Computed values

crystal	symmetry	functional	result
CuYLaSi3	Fmmm, No. 69	r²SCAN	wavelength of the dip in reflectivity 460 nm; reflectivity at the dip wavelength 44 %
Sr4Zn6F19	I23	r²SCAN	average Sr Bader charge 1.74 e; average Zn Bader charge 1.42 e; average F Bader charge -0.82 e
CaAgSe2O6	C2/c, No. 15	r²SCAN	average atomic basin volume of silver from Bader analysis 18.6 Å³; average atomic basin volume of calcium from Bader analysis 12.1 Å³; average atomic basin volume of selenium from Bader analysis 15.7 Å³; average atomic basin volume of oxygen from Bader analysis 14.7 Å³
In2ZnTeS3	P1, No. 1	r2SCAN+rVV10	average atomic basin volume of zinc from Bader analysis 14.3 Å³; average atomic basin volume of indium from Bader analysis 20.1 Å³; average atomic basin volume of tellurium from Bader analysis 38.7 Å³; average atomic basin volume of sulfur from Bader analysis 30.0 Å³
La4AsN2Te2	C2/m, No. 12	r2SCAN+rVV10	occupation n_5p per Te atom 4.6; barycentre of the filled part of the Te 5p band referenced to the valence band edge Ev -1.75 eV
Zn3Sr2	Cmcm, No. 63	r²SCAN	4d-projected local density of states at the Fermi level per eV per strontium atom 1.05; 3d-projected local density of states at the Fermi level per eV per zinc atom 0.006
NpCaLiN3	P21/m, No. 11	r²SCAN	me* along b 4.7 mₑ; electron effective mass in a direction tilted 4 degrees from the perpendicular to the ab plane 29 mₑ; electron effective mass at 4° from the a axis 44 mₑ
TiBrCl2	Amm2, No. 38	r2SCAN+U+rVV10	heat of formation -1.71 eV/atom
ZrSmF7	P21/c, No. 14	r²SCAN	electric field gradient Vzz at Zr -1.32 ×10²¹ V/m²; ηQ(Zr) 0.34; modulus of the zirconium nuclear quadrupole coupling e²Qq/h 5.63 MHz; highest-frequency Zr NQR line 1.65 MHz
Sn3La5P	P63/mcm, No. 193	r²SCAN	Drude plasma frequency 0.54 eV; root mean square (RMS) electron velocity on the Fermi surface 1.93 ×10⁵ m/s; electrical resistivity times electron MFP 348 ×10⁻¹⁶ Ω m²; lowest Drude plasma frequency 0.50 eV; highest plasma frequency ωp in any direction 0.62 eV; electrical resistivity times electron mean free path (ρ·λ) for transport along the best axis 287 ×10⁻¹⁶ Ω m²
BiZr	P213, No. 198	r²SCAN	heat of formation -0.47 eV/atom
Cr2InS4	Fd-3m, No. 227	r²SCAN	shortest Cr–S distance 2.46 Å; shortest In–S distance 2.50 Å